Computed values

PBEsol predicts that TaRh₃ [R3̄m] has a c33 of 576.0 GPa, a c44 of 158.6 GPa, an isotropic Poisson ratio (VRH) of 0.251, a longitudinal wave velocity of the polycrystalline aggregate of 6.080 km/s, an aggregate shear-wave velocity VS of 3.507 km/s and a θD from elastic constants of 478.5 K.

PBEsol predicts that LiSc₂BiO₆ [R3] has a c33 of 169.5 GPa, a c44 of 53.80 GPa and an isotropic Poisson ratio (VRH) of 0.285.

PBEsol gives NbMo₂ [P3̄m1] a c33 of 357.1 GPa, a c44 of 125.3 GPa, an isotropic Poisson ratio (VRH) of 0.312, a longitudinal wave velocity of the polycrystalline aggregate of 6.268 km/s, an aggregate shear-wave velocity VS of 3.278 km/s and a θD from elastic constants of 433.9 K.

HSE12s gives Sc₈CS₄ [R3̄m] a c33 of 174.9 GPa, a c44 of 58.23 GPa and an isotropic Poisson ratio (VRH) of 0.247.